Calculated properties

Compound; System; Theory; Remark; Result
clean (111) facet of Cu; "reaction C4H4N* + H2O → pyrrole + OH* at a full inhibitor layer of pyrrole (bound by pyrrole → C4H4N* + ½ H2; 4.0 per nm²), A = 1.48 nm², P = 10 Pa"; transition-state theory on optB88-vdW//r2SCAN+rVV10; "r2SCAN+rVV10 missed its lab check on layers' densities and losses; other bonds change too"; "Arrhenius activation energy of desorption of the gaseous product (250 °C) 0.90 eV; log10 of the rate constant of desorption of the gaseous product in s⁻¹ (250 °C) 9.3"
clean (110) facet of Mo; "reaction C2H5S* + H2 → C2H6S + H* at a full inhibitor layer of diethyl sulfide (bound by Et2S → C2H5S* + C2H5*; 2.6 per nm²), A = 1.54 nm², P = 10 Pa"; transition-state theory on optB88-vdW//r2SCAN+rVV10; "r2SCAN+rVV10 missed its lab check on layers' densities and losses; the reference surface relaxed to a lower form"; "Arrhenius activation energy of desorption of the gaseous product (250 °C) 1.36 eV; log10 of the rate constant of desorption of the gaseous product in s⁻¹ (250 °C) 4.9"
β-phase Si3N4(0001) covered by 6.0 OH and 6.0 NH per nm²; reaction Mo(cht)(CO)3 → Mo(cht)(CO)2* + CO (Mo(cht)(CO)3 = tricarbonyl(cycloheptatriene)molybdenum), A = 1.50 nm², P = 10 Pa; transition-state theory on HSE06-D3(BJ)//r2SCAN+rVV10; "not checked against measurements; the slab has a lower form"; "Arrhenius activation energy of desorption of the gaseous product (250 °C) 0.11 eV; log10 of the rate constant of desorption of the gaseous product in s⁻¹ (250 °C) 12.5"
amorphous SiO2 with 4.1 OH per 100 Å² of surface; "reaction O-H* + HfCl4 → O-HfCl3* + HCl at a full inhibitor layer of trimethoxy(propyl)silane (bound by Si(nPr)(OMe)3 + H* → SiC5H13O2* + CH4O; 2.8 per nm²), A = 1.45 nm², P = 10 Pa"; transition-state theory on rev-vdW-DF2//r2SCAN+rVV10; "not checked against measurements; one patch of a glass that a learned potential made; the separated products may be too high; the slab has a lower form; with estimated vibrations"; "Arrhenius activation energy of desorption of the gaseous product (250 °C) 0.51 eV; log10 of the rate constant of desorption of the gaseous product in s⁻¹ (250 °C) 10.7"
AlN(0001) with θ(NH2) = 0.75 and θ(NH3) = 0.25 per top-layer Al atom; reaction Ru(C6H6)(chd) → Ru(C6H6)* + chd (Ru(C6H6)(chd) = (benzene)(1,3-cyclohexadiene)ruthenium), A = 1.00 nm², P = 10 Pa; transition-state theory on r2SCAN+rVV10; "not checked against measurements; the polar slab has an unscreened field"; "Arrhenius activation energy of desorption of the gaseous product (250 °C) 0.56 eV; log10 of the prefactor of desorption of the gaseous product in s⁻¹ (250 °C) 16.3; log10 of the rate constant of desorption of the gaseous product in s⁻¹ (250 °C) 10.9"
model native oxide of W: a-WO3, 4.1 OH nm⁻²; "reaction O-H* + MoO2Cl2 → O-MoO2Cl* + HCl at a full inhibitor layer of bis(dimethylamino)dimethylsilane (bound by SiMe2(NMe2)2 + 2 H* → SiC4H13N* + C2H7N; 2.0 per nm²), less one molecule per cell,, A = 1.46 nm², P = 10 Pa"; transition-state theory on optB88-vdW//r2SCAN+rVV10; "not checked against measurements; one patch of a glass that a learned potential made; with estimated vibrations"; "Arrhenius activation energy of desorption of the gaseous product (400 °C) 0.52 eV; log10 of the rate constant of desorption of the gaseous product in s⁻¹ (400 °C) 11.9"
amorphous HfO2 with 6.7 OH per 100 Å² of surface; reaction OH* + pyrrole → NC4H4* + H2O, A = 1.19 nm², P = 10 Pa; transition-state theory on rev-vdW-DF2//r2SCAN+rVV10; "not checked against measurements; one patch of a glass that a learned potential made"; "Arrhenius activation energy of desorption of the gaseous product (250 °C) 0.84 eV; log10 of the rate constant of desorption of the gaseous product in s⁻¹ (250 °C) 8.2"
amorphous Al2O3 with 7.2 OH per 100 Å² of surface; "reaction [CH3O3S]* + MoCl5 → Cl* + [CH3O3S]MoCl4 at a full inhibitor layer of methanesulfonic acid (bound by MeSO3H + OH* → CH3SO3* + H2O; 3.6 per nm²), A = 1.11 nm², P = 10 Pa"; transition-state theory on r2SCAN+rVV10; "not checked against measurements; in the adsorbed product the ligand only bridges to the surface; one patch of a glass that a learned potential made; the slab has a lower form; with estimated vibrations"; "Arrhenius activation energy of desorption of the gaseous product (400 °C) 1.24 eV; log10 of the prefactor of desorption of the gaseous product in s⁻¹ (400 °C) 20.8; log10 of the rate constant of desorption of the gaseous product in s⁻¹ (400 °C) 11.5"
amorphous Ta2O5 with 4.7 OH per 100 Å² of surface; "reaction O-H* + Ru(EtCp)2 → O-Ru(EtCp)* + EtCpH (Ru(EtCp)2 = bis(ethylcyclopentadienyl)ruthenium) at a full inhibitor layer of butanethiol (bound by BuSH + OH* → C4H9S* + H2O; 3.1 per nm²), less one molecule per cell,, A = 1.27 nm², P = 10 Pa"; transition-state theory on HSE06-D3(BJ)//r2SCAN+rVV10; "not checked against measurements; one patch of a glass that a learned potential made; the slab has a lower form; with estimated vibrations"; "Arrhenius activation energy of desorption of the gaseous product (250 °C) 0.99 eV; log10 of the rate constant of desorption of the gaseous product in s⁻¹ (250 °C) 10.1"
Cu native-oxide surrogate, Cu2O(100) with 5.6 bridging OH per square nanometer; reaction O-H* + MoO2Br2 → O-MoO2Br* + HBr, A = 1.43 nm², P = 10 Pa; transition-state theory on HSE06-D3(BJ)//r2SCAN+rVV10; not checked against measurements; "Arrhenius activation energy of desorption of the gaseous product (250 °C) 0.45 eV; log10 of the rate constant of desorption of the gaseous product in s⁻¹ (250 °C) 10.6"
a-Si2N2O (NH2: 1.7 nm⁻², OH: 3.4 nm⁻², NH: 3.4 nm⁻²); reaction O-H* + MoOCl4 → O-MoOCl3* + HCl, A = 1.18 nm², P = 10 Pa; transition-state theory on r2SCAN+rVV10; "not checked against measurements; its edge-sharing tetrahedra may be unusually reactive; one patch of a glass that a learned potential made; the adsorbed by-product has given its proton to another atom; the slab has a lower form"; "Arrhenius activation energy of desorption of the gaseous product (250 °C) 0.55 eV; log10 of the prefactor of desorption of the gaseous product in s⁻¹ (250 °C) 16.6; log10 of the rate constant of desorption of the gaseous product in s⁻¹ (250 °C) 11.3"
amorphous TiO2 with 4.1 OH per nm²; reaction O-H* + Mo(NMe2)4 → O-Mo(NMe2)3* + HNMe2 (Mo(NMe2)4 = tetrakis(dimethylamido)molybdenum), 1.46 nm² cell, gas at 10 Pa; transition-state theory on r2SCAN+rVV10; "not checked against measurements; one patch of a glass that a learned potential made"; "Arrhenius activation energy of desorption of the gaseous product (250 °C) 0.82 eV; log10 of the prefactor of desorption of the gaseous product in s⁻¹ (250 °C) 18.5; log10 of the rate constant of desorption of the gaseous product in s⁻¹ (250 °C) 10.6"